{"formula": "Nb4N5", "sg": "I4/m", "case": "dilute Nd solute", "xc": "r²SCAN", "enthalpy of solution of Nd substituting for Nb [eV]": -0.91, "enthalpy of solution of Nd substituting for Nb at the solubility limit [eV]": 2.92, "misfit volume of substitutional neodymium on the niobium sublattice [Å^3]": 12.3, "Nd_Nb–vacancy binding energy [eV]": 0.81}